DFT results

| compound | space group | functional | result |
|---|---|---|---|
| tetragonal Cu₁₂Au₃Zn | P4/mmm, tetragonal | DFT (r2SCAN) | plasma frequency 7.82 eV; rms Fermi velocity 10.3 ×10⁵ m/s; resistivity times mean free path 8.55 ×10⁻¹⁶ Ω m²; lowest plasma frequency 7.77 eV; highest plasma frequency 7.93 eV; resistivity times mean free path along best axis 8.52 ×10⁻¹⁶ Ω m² |
| cubic YMg₂Al | F-43m, cubic | DFT (r2SCAN) | plasma frequency 3.43 eV; rms Fermi velocity 6.58 ×10⁵ m/s; resistivity times mean free path 28.1 ×10⁻¹⁶ Ω m² |
| rhombohedral Sr₃Pt₇Cu₂ | R-3m, rhombohedral | DFT (r2SCAN) | plasma frequency 3.19 eV; rms Fermi velocity 3.84 ×10⁵ m/s; resistivity times mean free path 19.9 ×10⁻¹⁶ Ω m²; lowest plasma frequency 2.38 eV; highest plasma frequency 3.53 eV; resistivity times mean free path along best axis 17.2 ×10⁻¹⁶ Ω m² |
| monoclinic Hf₂PdAu₆ | C2/m, monoclinic | DFT (r2SCAN) | plasma frequency 3.56 eV; rms Fermi velocity 4.77 ×10⁵ m/s; resistivity times mean free path 21.0 ×10⁻¹⁶ Ω m²; lowest plasma frequency 2.79 eV; highest plasma frequency 4.29 eV; resistivity times mean free path along best axis 16.4 ×10⁻¹⁶ Ω m² |